Simulation summary

Formula & Symmetry & Case & Functional & Remark & Result \\
\hline
SrB$_2$S$_4$ & P2$_1$/c & - & DFT-r2SCAN & - & CB to CB+1 separation ΔE at the CBM k-point 0.04 eV; smallest energy separation to the next band among states near the valence band maximum 0.00 eV; smallest principal effective mass of holes 0.65 m0; m$_h$* along the heaviest direction 9.62 m0; splitting between the spin-up and spin-down valence band maxima 0.00 eV; VB1–VB2 splitting at the VBM 0.06 eV \\
Ta4CoBe & I422 & - & DFT-r2SCAN & - & G-modulus 86 GPa; Young's modulus 228 GPa \\
AgTa2Te4 & C2/m & - & r²SCAN+rVV10 & - & mass per unit volume 9.27 g/cc; E$_{compound}$ − E$_{competing}$ phases 44 meV per atom; atomisation energy per atom 4.59 eV atom⁻¹; density of states at the Fermi energy 0.42 per eV per atom \\
NiZnSn (110) surface & F$\bar{4}$3m & without spin polarization & DFT-r2SCAN & - & vacuum work function 4.51 eV \\
RuIr$_7$ & Fm$\bar{3}$m & - & DFT-r2SCAN & - & net magnetic moment μ 0.00 μ_B/atom \\
ZrIn (110) surface & P4/mmm & - & DFT-r2SCAN & - & surface formation energy 1.32 J m-2 \\
ZrNbN3 & Pnma & - & DFT-HSE06 & - & net magnetic moment μ 0.00 μ_B/atom \\
Y$_3$Si$_6$N$_{11}$ & P4bm & zinc interstitial defect (Zn$_{\mathrm{i}}$) & r²SCAN, against HSE06's band edges & - & donor depth below E$_c$ 1.63 eV; deepest defect transition level, from the nearer of the VBM and CBM 1.63 eV \\
HgTeO3 & P-1 & - & DFT-HSE06 & - & calculated direct band gap 3.82 eV \\
MgAuGa & P$\bar{6}$2m & - & r²SCAN+rVV10 & - & compression modulus 91 GPa \\
RbGd$_2$CuTe$_4$ (011) surface & Cmcm & - & r²SCAN+rVV10 & may be polar & surface formation energy 0.54 J m-2 \\
MoSb$_7$As$_{24}$Te$_{48}$ & Cm & - & r²SCAN+rVV10 & - & ΔE$_f$ -0.01 eV atom⁻¹ \\